{"compound": "SrB4O7", "space_group": "Pmn21", "method": "r2SCAN meta-GGA", "optical dielectric constant calculated with r2SCAN": 3.03}